Formula  Space group  System  Functional  Remark  Largest shift of a host atom [Å]
InLaF₆  Fm3̄m  neutral H at an interstitial site, calculated in a cell of 32 atoms  DFT (r2SCAN)  -  0.004
Mo₃TaSe₆Te₂  P1  neutral interstitial Mo, calculated in a cell of 24 atoms  r2SCAN+rVV10  doubtful: the cells may differ in a second way, such as a distortion that only some of them made, so their differences needn't come from the stated change  1.113
Rb₂CN₂  C2/m  neutral interstitial Rb, calculated in a cell of 35 atoms  DFT (r2SCAN)  -  1.681
ordered Sn₀.₀₆₂₅Ge₀.₈₇₅Si₀.₀₆₂₅  R3m  neutral H at an interstitial site, calculated in a cell of 48 atoms  DFT (r2SCAN)  -  0.532
InZnSc  P6₃mc  neutral interstitial Zn, calculated in a cell of 36 atoms  DFT (r2SCAN)  -  0.455
ScYMg₁₄  P4/mmm  neutral H at an interstitial site, calculated in a cell of 64 atoms  DFT (r2SCAN)  -  0.249
ordered Sb₂S₀.₅Se₀.₅Te₂  R3m  neutral interstitial Se, calculated in a cell of 40 atoms  r2SCAN+D3(BJ)  -  0.297
Sn₇Pd₅  I4mm  neutral O at an interstitial site, calculated in a cell of 36 atoms  DFT (r2SCAN)  -  0.315
Ti₆CSb₂  P6̄2m  neutral interstitial Sb, calculated in a cell of 27 atoms  DFT (r2SCAN)  -  1.865
SiC  Amm2  neutral Si-on-C antisite defect (next to 2 C), calculated in a cell of 48 atoms  hybrid DFT (HSE06)  -  0.305
In₃La₉C₂  P3̄m1  neutral N at an interstitial site, calculated in a cell of 28 atoms  DFT (r2SCAN)  -  0.199
BiCs₂F₆  P3̄m1  neutral interstitial F, calculated in a cell of 27 atoms  DFT (r2SCAN)  -  0.282